## sphalerite-structure GaN:(Mg,Ti) with 25 at.% Mg and 25 at.% Ti relative to all cations, zero stress, one Ga24Mg12Ti12N48 special quasirandom structure (SQS)
PBEsol results
remark: not checked against measurements
total energy difference with respect to the wurtzite phase: 48.7 meV per formula unit

## amorphous In-Ga-Zn oxide (In:Ga:Zn = 3:1:2), In atom (bonded to 6 O at 2.14 to 2.29 Å), defect-free, quenched sample 6
LAK on r2SCAN geometries results
remark: such values missed their lab check, which had only other elements; a learned potential made the glass
¹¹⁵In quadrupolar coupling constant C_Q: 184 MHz

## MoOF* → MoO* + F* on Mo(110)
r2SCAN+rVV10//rev-vdW-DF2 results
remark: this method puts whole depositions too far uphill
reaction energy relative to isolated adsorbed species, without coadsorbate interactions: 0.42 eV

## gas-phase reaction Zr(NMe2)4(NH2Me) → Zr(NMe2)4 + MeNH2
a collision-limit estimate on ωB97M(2)//PBE0-D3(BJ) results
remark: not checked against measurements
log10 of an upper bound on the high-pressure rate constant in s⁻¹ at 200 °C: 12.6

## Si dangling bond (three O back bonds) near the SiO2/Si(001) interface (model 3), 3.6 Å into the amorphous SiO2 from interface 2, total charge 0, reaction: Si-H + HF → Si-F + H2
r2SCAN+rVV10 results
remark: one path at one site in one model; not checked against measurements
ΔE_rxn: -0.95 eV

## gas-phase dissociation In(allyl)Me2 → InMe2 + allyl
CCSD(T)//ωB97X-D3(BJ) results
remark: not checked against measurements
bond dissociation energy D_0: 2.14 eV

## single Cl adatom on a freestanding 1T-HfSe2 monolayer
rev-vdW-DF2 results
remark: depends on the cell's size; not checked against measurements
defect formation energy in the neutral charge state, with the chemical potential set by Cl2 gas: -0.25 eV

## amorphous SiO2 with 4.1 OH per nm², reaction O-H* + MoOCl4 → O-MoOCl3* + HCl at a full inhibitor layer of trimethoxy(propyl)silane (bound by Si(nPr)(OMe)3 + H* → SiC5H13O2* + CH4O; 2.8 per nm²), 1.45 nm² cell, gas at 10 Pa
transition-state theory on rev-vdW-DF2//r2SCAN+rVV10 results
remark: not checked against measurements; one patch of a glass that a learned potential made; the slab has a lower form; with estimated vibrations
common logarithm of the forward reaction rate coefficient (per second, from the adsorbed state) at 400 °C: -10.2

## clean (0001) surface of ruthenium, reaction Ta(NtBu)(NMe2)3 → Ta(NtBu)(NMe2)2* + NMe2* (Ta(NtBu)(NMe2)3 = (tert-butylimido)tris(dimethylamido)tantalum) at a full inhibitor layer of (dimethylamino)trimethylsilane (bound by SiMe3(NMe2) → SiC5H14N* + ½ H2; 1.9 per nm²), in-plane cell area 1.57 nm²
r2SCAN+rVV10 results
remark: not checked against measurements; from a constrained structure, not a true saddle; the inhibitors move aside, over an unknown barrier
energy of the transition state with respect to the separated reactants: 1.59 eV
ΔE‡ (from the adsorbed state): 1.93 eV
change in transition-state energy on inhibition, inhibited minus uninhibited, most favourable site on each surface: 5.24 eV

## P63mc ZnO containing 1.2×10²¹ cm⁻³ of Zr_Zn substitutional defects (2.78% of Zn sites), regularly spaced neutral dopants, constrained to the pristine r2SCAN cell, no SO coupling
HSE06 on r2SCAN geometries results
remark: not checked against measurements
average energy of the resonant Zr d level in the conduction band (VBM = 0): 5.52 eV
lowest energy of the zirconium d level in the conduction band, referenced to the top of the valence band: 5.46 eV
maximum energy of the Zr d band within the conduction band (VBM = 0): 5.62 eV
occupancy of the Zr d level in the conduction band: 0.0 %
Zr contribution to the Zr d-derived level in the conduction band: 55 %

## adsorbed SiI2N(C(CH3)(NCH3))(CH3) on the Si-terminated CoSi2(111) surface
RPBE//rev-vdW-DF2 results
remark: the same calculation in rev-vdW-DF2 missed its lab check
formation energy referenced to gas-phase CH4, NH3, SiH4, HI and H2: 3.44 eV

## Al_3 on bare Si(100)-p(2×2) featuring buckled surface dimers, no passivation, putative global minimum, unreacted with the surface
rev-vdW-DF2 results
remark: the same calculation in r2SCAN+rVV10 missed its lab check
energy per atom to break the cluster up completely into isolated adatoms on the surface: 0.53 eV
single-atom removal energy, referenced to an isolated adatom on the surface: 0.57 eV
energy per atom relative to the bulk metal: -0.13 eV
binding energy per atom relative to free atoms (positive = bound): 3.47 eV